{"formula": "Fe2Co3", "sg": "I4/mmm", "case": "(001) surface, 14.2 Å film", "xc": "DFT (PBEsol)", "remark": "doubtful: it includes the strain energy of another functional's geometry", "surface formation energy [J/m²]": 2.8}
{"formula": "breithauptite (NiSb)", "case": "(10-10) face, 3.4 Å film", "xc": "DFT (PBE)", "surface formation energy [J/m²]": 0.8}